| crystal | space group | system | method | remark | result |
|---|---|---|---|---|---|
| PbCdSSe | Amm2 | - | GGA-PBE | - | near-Fermi-level density of states (DOS, window half-width ≈ 0.2 eV) 0.114 states/eV per atom |
| Hg2Cd5S6Te | R3m | - | GGA-PBEsol | - | volume per atom 26.2 Å³ per atom |
| cubic PaIr3 | Pm-3m | -2.4% biaxial strain in the (001) plane | WC | - | near-Fermi-level density of states (DOS, window half-width ≈ 0.2 eV) 0.483 states/eV per atom; Fermi-surface average of v_F 6.196 10⁵ m/s |
| NaCl-type YAs | - | - | r²SCAN | - | computed band gap 0.00 eV |
| tetragonal Sr2ZrHfO6 | I4/m | - | HSE06@PBE | - | computed min. direct gap 5.850 eV |
| orthorhombic MgGeN2 | Pna21 | - | GGA-PBE | - | electron effective mass 0.25 m_e |
| α-Ti | P63/mmc | +0.75% uniaxial strain along [0001] | GGA-PBEsol | - | lowest zone-centre optic mode frequency (negative when imaginary) 126.7 cm⁻¹ |
| hexagonal Ru4GeSi | P-6m2 | - | GGA-PBE | - | near-Fermi-level density of states (DOS, window half-width ≈ 0.2 eV) 1.276 states/eV per atom; spin polarization near the Fermi level -27.48 %; largest local spin magnetic moment μ_spin 0.496 μB |
| tetragonal YCo2Pb2 | I4/mmm | - | GGA-PBE | - | net magnetization 0.29 Bohr magnetons per atom |
| beta-Pb3P2O8 | - | +2% biaxial strain in the (11-20) plane | rev-vdW-DF2 | - | electron effective mass 0.55 m_e |
| tetragonal Li2TaVO6 | P4/m | - | HSE | - | computed band gap 1.95 eV |
| Ge2Si | I-4m2 | +2% biaxial strain in the (110) plane | GFN1-xTB (tight binding) | without LO-TO splitting | highest-frequency Γ mode without LO–TO splitting 312 cm⁻¹ |